{"compound": "L12 CrPd3", "space_group": "Pm-3m", "system": "-0.8% biaxial strain in the (001) plane", "method": "MACE-MPA-0 (machine-learned potential)", "total energy per atom referenced to zero strain [meV atom⁻¹]": 1.258, "average in-plane stress (σxx + σyy)/2 (tensile > 0) [GPa]": -1.702}